Formula; Symmetry; Case; Method; Remark; Enthalpy of formation [eV/atom]; expt.
rocksalt SiC; -; -; WC; -; 0.43; SiC (phase not stated): formation enthalpy = -66.2 kJ/mol (298 K)
MoWO5; I4mm; -; GGA-PBE; -; -1.89; -
MoTe2; -; nanosheet; WC; -; -0.21; -
NbSiCSn; P3m1; -; optB86b-vdW; doubtful: it includes the strain energy of another functional's geometry; 0.44; -
PbCdGeSe4; I-4; -; GGA-PBEsol; -; -0.33; -
Au3Ag5Sn8; Pm; -; GGA-PBE; doubtful: it includes the strain energy of another functional's geometry; -0.01; -
Sr2NbSnO6; P4/mmm; -; r²SCAN; doubtful: it includes the strain energy of another functional's geometry; -2.73; -
Pb7S4Se3; R-3m; R-3m order with 29% unlike pairs; PET-OMat-S (machine-learned potential); -; -0.56; -
GeBi2Te4; I-4m2; -; r²SCAN; doubtful: it includes the strain energy of another functional's geometry; -0.06; GeBi2Te4 (R-3m): formation enthalpy = -149.8 kJ/mol (298 K, EMF)
BaLaAg10; Pmmm; -; PBEsol+D3(BJ); doubtful: it includes the strain energy of another functional's geometry; 0.02; -
Sn4GeSi3; Pm; -; SevenNet-0 (machine-learned potential); -; 0.13; -
Ti2TaVC4; C2/m; -; SevenNet-l3i5 (machine-learned potential); -; -0.75; -